Simulation summary

Calculations on orthorhombic CaPdGa in Pnma with r²SCAN yield a volumetric mass density of 5.96 g cm⁻³, an energy relative to competing phases of -16 meV/atom, a crystal binding energy relative to isolated atoms of 3.78 eV per atom and a density of states at the Fermi energy of 0.56 per eV per atom. With PBE, we obtain for cubic double perovskite Ba2LuBiO6 a volumetric mass density of 7.84 g cm⁻³, an energy relative to competing phases of 7 meV/atom and a crystal binding energy relative to isolated atoms of 5.32 eV per atom.